Calculations on Pd2Sr2SbAs (C2/m) with GGA-PBEsol yield an average volume per atom of 24.8 Å^3/atom. With OFR2, we obtain for SnLiRbCl6 (P312) ((0001) in-plane biaxial strain of +1.6%) an average volume per atom of 29.4 Å^3/atom.